First-principles data

Task: estimate the r²SCAN result for Sc4GeAs2P (P2/m).
Answer: formation energy -1.36 eV/atom

Task: estimate the r²SCAN+U+rVV10 result for triclinic CeAg2CuCl8 (P-1).
Answer: energy above hull 44 meV/atom and density 4.04 g/cm³